With DD-RSH-CAM, we obtain for Mn in an interstitial position (Mn_i) in germanium (Ge) a shortest Mn–Ge bond length, q = +2 of 2.57 angstrom and a shortest Mn–Ge bond length, q = +1 of 2.56 angstrom.
Calculations on an O atom (bonded to 1 Ga and 3 Zn; 3.10 Å from the defect) at interstitial H (charge -1; as a hydroxyl; nearest metals Zn at 2.3 Å, Zn at 2.4 Å, Ga at 3.0 Å, In at 3.0 Å and Zn at 3.0 Å) in reduced-density amorphous InGaZnO4 (ρ = 5.53 g cm⁻³) with LAK on r²SCAN geometries (remark: such values missed their lab check; a learned potential made the glass; metals trap two of the electrons, and in HSE06 such forms are almost never as stable as charge +1; includes a lasting rearrangement of the glass) yield a ¹⁷O C_Q of 2.88 MHz.